Simulation summary

Calculations on Ti solutes at the symmetric Σ11 (113)[1-10] tilt boundary in fcc Cu (substituting for Cu, 3.14 solute atoms per nm²) with r2SCAN yield a nearest-neighbour Ti–Cu spacing (minimum) of 2.55 Å, a titanium solute charge by Bader partitioning of 1.40 e and a dilation normal to the GB plane relative to the clean GB of 0.11 Å.